First-principles data

We ran r2SCAN on a (10-13) slab of Ge$_2$Sn [P-3m1, No. 164] and found that its work function is 4.72 eV.
We ran r2SCANh on AgLi$_2$Sb [Cmcm, No. 63] and found that its calculated band gap is 0.84 eV.
We ran r2SCAN on Sc4Ge2AsSe [R-3m] and found that its shear modulus is 31 GPa and its Young's modulus is 83 GPa.
We ran r2SCAN on Ca$_2$N$_2$Ru [I4/mmm, No. 139] and found that its magnetic moment is 0.00 μB/atom.
When Ba$_2$NbO$_6$Ti [Fm-3m, No. 225] is calculated with r2SCAN, the surface energy of the lowest termination of the easiest face is 0.91 J/m² and the work function of the lowest termination of the easiest face is 1.93 eV.
When N$_4$NbTiZr [P2/m, No. 10] is calculated with r2SCAN, the mean surface energy of the equilibrium shape is 1.01 J/m², the share of the equilibrium shape on its main form of face is 45 %, the flatness of the equilibrium shape is 1.27, the elongation of the equilibrium shape is 1.21, the sphericity of the equilibrium shape is 0.85 and the formation energy of a 5 nm particle is -1.337 eV per atom.
When BeCdSe$_3$Zn [C222$_1$, No. 20] is calculated with r2SCAN+rVV10, the volume is 22.1 Å³/atom.
We ran r2SCAN on NO$_2$Ti$_2$ [R-3m, No. 166] (remark: the magnetic order is undecided) and found that its magnetic moment is 0.13 μB/atom.